Relaxed structures from a DFT study of In on Al's site near the interface of amorphous Al2O3 on amorphous In3GaZn2O8

They can include metastable forms and reference structures, such as a clean host or a free molecule. Learned potentials proposed many of the starting structures, and made any amorphous part.

A periodic cell (Al103Ga20In61O316Zn40, charge +1, net moment 1 μB), relaxed in HSE06:
540
Lattice="11 11 0 -11 11 0 0 0 26.1985" pbc="T T T"
O -3.462 9.459 0.236
O 0.321 10.048 0.203
O 0.336 21.068 0.21
O 7.541 9.475 0.25
In -2.747 3.533 0.384
In -2.758 14.522 0.393
O -5.465 7.173 0.605
O 5.533 7.19 0.621
In 2.578 3.745 0.654
In 2.584 14.745 0.657
Zn -4.071 11.215 0.804
Zn 6.932 11.239 0.79
Zn -7.401 11.328 0.767
Zn 3.605 11.334 0.769
O -1.764 5.178 1.027
Ga -5.261 5.293 1.039
O -1.742 16.158 1.023
Ga -5.259 16.304 1.042
In 3.464 7.46 1.094
O 1.309 7.705 1.142
In -1.62 9.079 1.066
O -5.01 14.19 1.131
O 5.995 14.205 1.14
In 3.47 18.465 1.094
O 1.322 18.717 1.139
In -1.608 20.107 1.068
O 3.869 5.218 1.415
In 0.098 6.004 1.413
O 3.868 16.22 1.415
In 0.106 17.02 1.407
Zn 0.061 2.406 1.614
Zn 0.055 13.421 1.609
O -1.812 2.263 1.698
O 3.266 9.667 1.745
O -1.816 13.252 1.705
O -7.728 9.667 1.751
Zn 1.328 9.698 1.947
O -7.705 13.023 1.923
O 3.307 13.029 1.92
Zn -9.665 9.716 1.954
O 1.047 3.973 2.274
O 1.064 14.957 2.282
O -1.556 7.492 2.406
O -5.149 11.121 2.431
O 5.865 11.137 2.423
O -1.52 18.495 2.385
O -2.153 10.492 2.565
O 8.869 10.502 2.578
O -10.14 11.789 2.579
O 0.869 11.786 2.558
Zn -2.54 5.727 2.724
O -4.46 16.665 2.741
Zn -2.521 16.735 2.709
O -4.48 5.659 2.755
In -5.644 13.123 2.758
In 5.359 13.135 2.769
O -7.083 7.258 3.155
O 3.908 7.256 3.155
Zn 4.099 5.159 3.416
Zn 4.118 16.163 3.411
Zn -2.122 2.711 3.524
Ga -0.676 11.087 3.466
Ga 10.329 11.08 3.521
Ga -8.656 12.526 3.483
Ga 2.346 12.53 3.469
Zn -2.134 13.708 3.532
O 0.55 6.495 3.613
In -6.747 9.429 3.589
O 0.236 9.436 3.635
In 4.248 9.433 3.576
O 0.579 17.493 3.605
O 0.265 20.438 3.647
O -3.845 12.951 3.946
O 7.163 12.97 3.944
O -1.57 4.494 4.027
O -1.556 15.488 4.01
Ga -0.815 7.732 4.11
In -3.753 10.69 4.146
In 7.256 10.701 4.125
Ga -0.779 18.735 4.092
O -4.87 8.921 4.195
O 6.124 8.938 4.198
O -6.282 14.494 4.17
O 4.719 14.497 4.194
In 0.63 4.425 4.313
Zn 2.295 7.088 4.277
O -7.513 11.311 4.309
O 3.52 11.334 4.286
In 0.647 15.427 4.312
Zn 2.32 18.087 4.298
In 6.414 6.901 4.548
O -0.962 1.489 4.616
In -4.59 6.893 4.571
O -0.969 12.463 4.595
O 2.647 5.254 4.833
O 2.665 16.253 4.836
O 1.756 2.563 4.893
O 1.771 13.559 4.89
O -2.48 7.129 5.002
O -2.462 18.139 4.959
O 2.893 8.696 5.214
O -8.051 8.665 5.26
Zn 1.138 9.489 5.401
Zn 1.201 20.479 5.401
O -2.215 10.161 5.609
O 8.832 10.182 5.552
In -4.717 13.88 5.595
In 6.319 13.887 5.612
O -4.153 4.988 5.68
O -4.155 15.998 5.658
O -0.202 8.096 5.902
O -0.163 19.098 5.887
O -4.677 11.473 5.988
Zn 4.348 11.501 6.019
O 6.371 11.506 5.984
In -2.053 15.996 6.025
In -2.054 4.983 6.06
Zn -6.687 11.475 6.053
In 3.087 3.858 6.213
O 5.134 6.927 6.22
In 3.135 14.847 6.189
O 0.085 4.848 6.295
O -5.803 6.945 6.291
O 0.089 15.865 6.284
Zn 1.145 1.564 6.528
In -1.854 12.049 6.454
In 9.123 12.058 6.465
Zn 1.155 12.577 6.528
O -6.505 13.369 6.599
O 4.535 13.372 6.617
O -2.906 13.95 6.709
O -2.891 2.957 6.771
In -2.162 8.388 6.822
In -2.134 19.415 6.763
O -9.793 10.632 6.901
O 1.097 10.646 6.899
Zn 0.337 6.568 7.075
In -7.112 8.22 7.15
In 3.836 8.229 7.067
Zn 0.364 17.579 7.063
Zn -5.113 5.475 7.329
Zn -5.187 16.459 7.265
O -0.413 1.957 7.527
O -0.425 13.074 7.453
O -6.672 10.25 7.63
O 4.339 10.262 7.566
O -1.681 17.451 7.604
O -1.687 6.42 7.659
O 2.1 2.805 7.758
O 2.131 13.818 7.75
O 1.724 7.76 7.872
O 7.157 8.753 7.881
O 1.773 18.743 7.906
O 4.141 4.687 8.043
O -3.797 8.743 8.041
In -4.561 10.737 7.993
In 6.441 10.769 7.985
O 4.174 15.695 8.062
Ga 0.86 9.452 8.249
Ga 0.935 20.458 8.256
O 8.346 11.542 8.38
O -2.662 11.593 8.366
In -7.02 13.486 8.684
In 4.024 13.523 8.689
In -3.267 13.797 8.777
O -0.819 20.173 8.838
O -0.864 9.164 8.904
O -5.059 12.686 8.911
In 7.791 13.782 8.872
O -4.207 15.838 8.883
O -4.178 4.845 8.954
O 5.966 12.707 8.973
In 0.348 2.983 9.113
O 4.341 7.967 9.119
In 0.37 14.022 9.06
O -6.573 7.964 9.242
Zn -2.422 16.662 9.197
Zn -2.34 5.603 9.291
O -1.579 14.921 9.636
O -1.555 3.838 9.717
In 6.481 8.025 9.687
Zn 2.167 7.525 9.832
O 1.813 9.631 9.832
In 3.94 10.043 9.759
In -4.41 8.131 9.935
O -9.157 9.607 9.876
In -7.02 10.049 9.87
O 3.31 12.006 9.902
Zn 2.199 18.508 9.87
In 4.71 5.206 10.002
O -7.708 12.005 9.971
In 4.728 16.275 10.004
In -1.723 11.142 10.121
In 9.295 11.062 10.135
O 6.07 10.027 10.199
O -4.914 10.153 10.245
O -0.077 12.306 10.264
O -0.114 1.295 10.374
O 1.789 3.734 10.4
O 1.728 14.831 10.4
O -2.579 18.228 10.398
Ga -0.919 19.07 10.377
Ga -0.91 8.113 10.5
O -2.522 7.152 10.582
Zn 1.572 11.469 10.603
O 0.442 6.927 10.668
Zn -9.454 11.432 10.676
O -6.412 14.248 10.668
O 4.551 14.306 10.718
O 0.43 17.889 10.654
O -3.016 12.797 10.837
O 7.98 12.65 10.877
Zn -5.047 12.671 10.902
O 3.125 6.311 11.009
Zn 5.945 12.791 10.977
O 5.895 6.521 11.078
O 3.153 17.339 11.088
O -5.044 6.466 11.182
O -1.188 20.535 11.544
O -1.356 9.632 11.565
Ga -8.016 13.805 11.58
Ga 2.925 13.905 11.561
In -1.952 14.315 11.675
In 1.368 5.292 11.814
O 3.792 9.437 11.897
In 1.329 16.351 11.872
In -1.765 2.848 11.957
O -7.197 9.498 12.041
Zn -3.284 6.196 12.185
Zn -3.321 17.655 12.224
In 4.389 7.389 12.323
In -6.486 7.465 12.342
Zn 5.726 10.15 12.257
O -8.869 12.331 12.317
O 2.16 12.373 12.26
O -0.195 3.959 12.475
O -0.197 14.71 12.515
O -3.167 4.345 12.649
O 5.435 11.979 12.609
O -3.082 15.752 12.648
Zn -5.364 10.296 12.685
O -5.563 12.187 12.666
O 2.976 4.152 12.82
O -4.627 8.496 12.764
O 6.18 8.382 12.857
O 2.768 15.148 12.898
Ga -0.692 9.995 13.276
Ga -1.069 20.041 13.342
O -0.928 1.371 13.375
O 0.741 8.871 13.402
O -0.703 11.847 13.467
Ga 0.895 1.44 13.64
O -2.325 18.701 13.559
In -8.496 9.447 13.674
In 2.747 9.655 13.653
Ga 1.028 12.523 13.653
O 0.631 19.421 13.743
O 0.917 5.684 13.862
O 0.668 16.715 13.901
O 3.302 7.583 14.044
O 3.406 18.511 14.008
O -2.691 6.801 14.131
Al -3.832 3.947 14.222
Al 0.046 4.216 14.192
Ga -4.974 12.939 14.211
O 5.467 14.464 14.17
Al -0.117 15.2 14.187
Ga 5.916 12.565 14.274
O -3.135 13.388 14.324
O -5.241 14.782 14.268
Al -3.453 15.226 14.305
Zn 3.9 4.333 14.411
O 7.663 13.262 14.492
Zn 3.772 15.276 14.455
O -9.598 10.949 14.584
O 1.709 11.123 14.636
O 1.058 2.89 14.748
In -3.827 8.613 14.672
In 7.125 8.646 14.677
O -4.632 10.538 14.688
In 0.916 7.399 14.841
O -1.709 9.813 14.824
O 6.378 10.602 14.797
O 0.881 13.901 14.818
O 9.429 9.965 14.886
Al 0.695 18.098 14.922
O -1.599 15.485 15.086
O -1.334 4.386 15.262
In -1.837 12.085 15.318
In 9.198 12.096 15.3
O -3.856 5.359 15.366
O -3.725 16.698 15.384
O -7.928 9.342 15.742
Al -2.069 5.933 15.779
Al -7.371 7.593 15.846
O 3.124 9.359 15.776
O 4.108 5.755 15.859
O -0.871 7.293 15.911
O -5.368 7.631 15.938
Al 3.704 7.623 15.925
O 4.027 16.722 15.901
O -0.813 18.268 15.881
O 5.637 7.697 15.981
O -5.659 12.585 15.959
Al -2.053 16.992 15.992
O 5.242 12.502 16.085
O 1.895 17.826 16.147
O 3.104 3.513 16.281
Al -9.147 10.51 16.293
Al 1.94 10.55 16.338
Al -4.835 11.058 16.348
O 2.988 14.505 16.321
Al -5.286 5.821 16.445
Al 5.791 5.858 16.418
O 2.048 6.88 16.418
Al -1.277 8.944 16.372
Al -1.236 19.976 16.355
Al 1.289 2.637 16.53
Al 6.219 11.078 16.492
Al 1.209 13.653 16.598
O -0.532 2.079 16.707
Al 2.467 5.168 16.743
O 8.072 8.484 16.668
O -2.986 8.585 16.689
O -0.625 13.077 16.75
Al 2.359 16.186 16.724
O -3.152 11.425 16.831
O 0.31 9.745 16.877
O 7.922 11.379 16.896
O -8.882 12.133 16.884
O 0.769 4.332 17.038
O 2.036 12.164 16.979
Al 4.531 13.843 17.015
Al -6.393 13.858 16.984
O 0.303 20.722 16.951
O 0.623 15.335 17.059
Al -1.171 3.702 17.206
O -5.244 15.197 17.258
O 5.698 15.168 17.288
O -5.523 9.827 17.398
Al -1.227 14.616 17.436
O -2.138 5.246 17.472
Al -4.504 8.25 17.517
O 5.52 9.823 17.477
Al 6.532 8.257 17.55
O -2.11 16.191 17.571
O -2.922 2.923 17.75
O -7.172 7.732 17.861
O 3.935 7.74 17.933
O -2.959 13.911 17.856
O -4.408 6.412 17.961
O -4.368 17.415 17.999
Al -3.701 4.475 18.072
O -8.414 10.253 18.227
O 2.605 10.259 18.219
Al -3.731 15.488 18.154
Al -6.93 9.389 18.349
Al 4.093 9.398 18.395
Al -3.086 12.26 18.388
Al 7.948 12.314 18.386
O 2.627 5.274 18.5
O -6.768 13.026 18.467
O 4.156 13.072 18.531
O 2.519 16.323 18.469
Al 0.835 9.648 18.65
Al -8.441 12.139 18.72
Al 0.83 20.64 18.689
O 1.463 2.587 18.791
Al 2.517 12.16 18.785
O 1.404 13.621 18.832
Al 2.698 6.963 18.932
Al 2.692 17.975 18.981
O -0.77 3.554 19.085
Al 1.118 4.389 19.052
O 1.333 8.038 19.144
O 6.462 11.679 19.15
Al 1.086 15.408 19.133
O -0.849 9.132 19.229
O -4.534 11.614 19.168
O -0.817 14.526 19.222
O 1.315 19.019 19.182
O -4.222 8.532 19.268
O 6.813 8.552 19.297
O -0.859 20.129 19.285
O 0.073 5.793 19.422
O -1.671 11.911 19.39
O 9.333 11.956 19.411
Al -0.108 1.909 19.491
O -10.22 11.238 19.545
O 0.802 11.242 19.55
O 0.021 16.789 19.477
Al -0.128 12.885 19.566
Al -3.787 6.8 19.689
Al -3.801 17.83 19.742
O -3.497 4.775 19.839
Al -1.544 5.066 19.892
Al -0.331 7.466 19.88
O -3.511 15.78 19.907
Al -0.356 18.476 19.936
O -2.067 6.836 19.994
Al -5.928 12.561 19.987
Al 5.064 12.588 20
Al -1.581 16.078 19.989
O -6.493 9.38 20.139
O -2.09 17.843 20.072
O 4.519 9.406 20.169
Al -4.642 10.002 20.295
Al 6.364 10.031 20.303
Al -1.529 10.365 20.259
Al 9.472 10.407 20.266
O -7.655 11.9 20.409
O 3.32 11.912 20.456
O 3.399 6.833 20.561
O 3.426 17.796 20.565
O 1.817 4.345 20.905
O -5.072 6.413 20.879
O 5.904 6.42 20.903
O 1.817 15.348 20.93
O -5.101 13.863 20.981
O 5.911 13.874 20.986
O -3.039 10.218 21.056
O 7.958 10.261 21.065
O 0.436 1.941 21.245
Al -6.18 7.79 21.298
Al 4.804 7.805 21.308
O 0.436 12.922 21.292
Al -4.894 15.666 21.349
Al 6.136 15.665 21.32
Al -10.063 11.231 21.445
O -5.438 11.391 21.388
O 5.563 11.411 21.386
O -8.949 9.855 21.549
Al -7.228 10.496 21.484
Al 3.777 10.506 21.506
Al 0.953 11.209 21.467
O -1.169 4.659 21.586
Al 2.921 5.529 21.636
O 0.138 7.461 21.599
O 2.063 9.839 21.553
O 0.133 18.461 21.644
O -0.593 10.421 21.725
O 10.399 10.442 21.738
O -1.176 15.66 21.658
Al 2.93 16.527 21.674
O -4.856 8.825 21.967
O 6.149 8.833 21.975
Al 1.351 3.127 22.081
Al 1.352 14.123 22.11
O 4.337 4.603 22.221
O 4.341 15.595 22.227
Al -4.509 12.706 22.312
Al 6.508 12.715 22.316
Al 1.681 8.169 22.38
Al 1.677 19.19 22.398
Al 0.089 5.779 22.483
Al 0.091 16.785 22.545
O -7.398 8.305 22.576
O 3.605 8.3 22.596
Al -3.466 9.602 22.649
Al 7.539 9.616 22.652
O -2.852 13.315 22.701
O 8.164 13.325 22.697
O -3.827 4.875 22.827
O 1.857 6.325 22.799
O 1.867 17.339 22.822
O -3.844 15.873 22.852
Al -2.17 4.148 22.965
O -8.265 13.441 23.014
O 2.734 13.435 23.031
Al -2.203 15.122 22.996
O 0.601 4.066 23.324
O -7.041 10.939 23.287
O 3.963 10.943 23.3
Al -0.572 10.006 23.421
O 0.998 11.422 23.435
O -10.009 11.45 23.427
O 0.621 15.075 23.352
Al -0.57 21.028 23.427
O -2.049 8.916 23.459
Al -6.882 14.418 23.521
Al 4.125 14.411 23.523
O -2.044 19.931 23.466
O -3.992 11.102 23.56
O 7.008 11.111 23.562
O -1.231 5.902 23.714
O -5.441 13.397 23.694
O 5.567 13.4 23.694
O -1.216 16.913 23.775
O 0.711 8.809 23.854
Al -8.374 11.878 23.87
Al 2.626 11.872 23.889
O 0.722 19.84 23.866
O -6.021 6.461 24.073
O 4.971 6.455 24.106
Al -4.481 5.772 24.225
Al -6.895 7.921 24.206
Al 4.106 7.922 24.223
Al -4.48 16.787 24.249
Al -5.612 10.812 24.334
Al 5.396 10.821 24.342
Al -2.475 12.514 24.26
Al 8.546 12.546 24.261
Al -1.789 7.389 24.392
Al -1.79 18.41 24.411
O -1.665 3.38 24.603
O -1.19 11.325 24.555
O 9.815 11.34 24.569
O -1.675 14.369 24.61
O -3.481 7.125 24.827
O -5.652 9.111 24.806
O 5.342 9.121 24.823
O -3.484 18.148 24.837
Al 0.072 3.829 24.961
Al 0.058 14.832 24.978
O -7.008 14.386 25.306
O 3.994 14.39 25.307
O 2.786 19.053 25.347
Al 0.518 0.599 25.352
O 2.777 8.048 25.354
Al 0.507 11.588 25.356
O -8.665 11.604 25.544
O -4.428 4.631 25.579
Al 0.976 8.398 25.615
O 2.324 11.601 25.56
O -3.56 12.791 25.647
O 7.448 12.805 25.644
Al -5.338 13.566 25.592
Al 5.674 13.591 25.59
O -4.411 15.653 25.604
Al 0.987 19.419 25.622
O -0.778 7.761 25.781
Al -4.495 8.212 25.805
Al 6.504 8.229 25.822
O -5.829 11.754 25.828
O 5.176 11.77 25.831
O -0.771 18.79 25.789
O 0.449 2.316 25.856
O 0.431 13.307 25.853
O 1.01 4.924 25.976
O 1.012 15.919 25.989
